1. Sn2Sb (space group I41/amd, no. 141): r2SCAN+rVV10 atomic volume 27.7 Å^3/atom
2. ZnHf2Se4 (space group Fd-3m, no. 227): r2SCAN rigidity modulus 25 GPa, Young's modulus E 67 GPa